{"compound": "AlN in the flat-layer P6_3/mmc-type hexagonal structure (planarity imposed), with Zn on 16.7% and Zr on 16.7% of cation sites", "system": "in-plane lattice fixed to that of wurtzite (0001) at 0% biaxial strain, one Al32Zn8Zr8N48 special quasirandom structure", "method": "r2SCAN+rVV10", "ECN(Al)": 3.4, "mean bond length around Al [Å]": 1.840, "ECN(Zn)": 3.3, "mean bond length around Zn [Å]": 1.940, "ECN(Zr)": 4.1, "mean bond length around Zr [Å]": 2.042}
{"compound": "F-terminated m-HfO2(-111) (18.3 F nm⁻²)", "system": "surface F atom (bonded to Hf; 0.5 Å below the adsorbate-free surface's top heavy atom) beside intact adsorbed BuSH, adsorption density 0.76 nm⁻²", "method": "HSE06 ΔSCF on r2SCAN+rVV10 geometries", "remark": "its lab check passed, but had no case like this; the surface is metastable, as it has a lower form; a bond of the surface opens", "F 1s core-level binding energy (CLBE, from the surface's pre-adsorption vacuum level, aligned to one measured peak) [eV]": 691.16}
{"compound": "bare Ru(0001)", "system": "band of the C-H stretch of CH bonded to two C (one mode per cell) at the reacting site before the step C5H5* + H* → CpH (earlier: CpH dissociates at a bond to H), 1.0 nm² cell", "method": "PBEsol", "remark": "such values missed their lab check in r2SCAN+rVV10", "harmonic frequency [cm⁻¹]": 2903}
{"compound": "CH3CCHNCH3* → CH3NCHCCH2* + H* step on the (101) face of Al/Cu-terminated θ-CuAl2", "method": "rev-vdW-DF2", "TS C···H distance (bond cleavage) [Å]": 1.93, "magnitude of the imaginary frequency at the transition state in the rigid-slab approximation [cm⁻¹]": 620, "Q_ads^TS (Bader, net) [e]": -1.56, "ZPE correction to Ea,fwd [eV]": -0.17}
{"compound": "vanadium-on-tin defect in a suspended monolayer of 1T-SnS2", "method": "HSE06", "remark": "such values missed their lab check", "(+/0) donor level above the valence band [eV]": 1.08, "(+/0) donor level below the conduction band [eV]": 1.44, "(+1/0) charge transition level relative to the vacuum level [eV]": -6.36, "(0/−) acceptor level above the valence band [eV]": 1.10, "(0/−) acceptor level below the conduction band [eV]": 1.42, "(0/-1) charge transition level relative to the vacuum level [eV]": -6.34}
{"compound": "hexagonal La2O3", "system": "complex of a substitutional Sr impurity at the La site and interstitial H (Sr_La–H_i), charge 0, C1 symmetry, local vibrational mode: the 3rd highest of 3, a bend or wag of H across its bond to O", "method": "PBEsol at r2SCAN's lattice", "remark": "may lie within the host's longitudinal optical band", "harmonic vibrational frequency [cm⁻¹]": 641}
{"compound": "CH3O on F/Rh(111) at an F precoverage of 9.9 atoms/nm²", "system": "surface cell area 1.01 nm²", "method": "r2SCAN+rVV10//rev-vdW-DF2", "remark": "the same calculation in rev-vdW-DF2 missed its lab check on clean surfaces; the slab's lower magnetic state isn't used", "formation energy w.r.t. CH4(g) + H2O(g) + H2(g) [eV]": 0.60, "weakening of adsorption relative to the clean surface (positive if weaker) [eV]": -0.19}
{"compound": "zinc-blende InP", "system": "substitutional Pt impurity at the In site (Pt_In), M_tot = 3 μ_B at q = 0, M_tot = 2 μ_B at q = -1", "method": "DD-r2SCAN", "remark": "the spin is unsure; such values missed their lab check", "0 K emission peak width (FWHM) for capture of a CBM electron by the 0 charge state [eV]": 0.11, "0 K emission peak width (FWHM) for capture of a VBM hole by the -1 charge state [eV]": 0.13}
{"compound": "CdMg3Te4", "space_group": "P-43m", "system": "interstitial B (B_i), alloy with ordered site occupancies", "method": "G0W0 from r2SCAN + r2SCAN+rVV10 relaxation energies", "remark": "a lower state may be missing; spin-orbit coupling matters here, and is left out; the host's gap may be too narrow; not converged with the cell's size; not checked against measurements", "(+/0) donor level above the valence band [eV]": 2.14, "(0/−) acceptor level above the valence band [eV]": 2.46}
{"compound": "OH-terminated anatase TiO2(001) (4.7 terminal OH nm⁻²)", "system": "C atom (in C2H5O; bonded to 2 H, O and C) of the adsorbed product of the step OH* + EtOH → OEt* + H2O, adsorption density 0.78 nm⁻²", "method": "r2SCAN on r2SCAN+rVV10 geometries", "remark": "the real surface's full reconstruction is left out; the product may have lower forms", "Q_Bader of C (ground state) [e]": 0.48, "Bader charge on C in the core-hole state, including the charge of the hole [e]": -0.56, "ΔN_Bader of the adsorbate (core-hole state minus ground state, overestimates charge transfer)": 0.22}
{"compound": "hydroxylated wurtzite ZnO(0001) (5.6 bridging OH/nm²)", "system": "C atom (bonded to 3 H and N; one of 4 alike) of intact adsorbed SiMe2(NMe2)2, adsorption density 0.92 nm⁻²", "method": "PBEsol ΔSCF on r2SCAN+rVV10 geometries", "remark": "its lab check passed, but had no case like this; the slab has an unscreened polarization field; the slab's own field lowers the top's lines by roughly 0.2 eV against the substrate's; a bond of the surface opens", "C 1s core-level binding energy (CLBE, from the surface's pre-adsorption vacuum level, aligned to one measured peak) [eV]": 288.91}
{"compound": "near-interface Ge vacancy in SiO2/Ge(001)", "system": "d = 3.4 Å into Ge from interface 1, 4 bonded Ge neighbours", "method": "HSE06", "remark": "one site in one model", "total spin moment in charge state +1 [μ_B]": 1, "shortest Ge···Ge separation across the vacancy, charge state +1 [Å]": 3.04, "largest atomic Hirshfeld spin population, on Ge, charge state +1 [μ_B]": 0.37}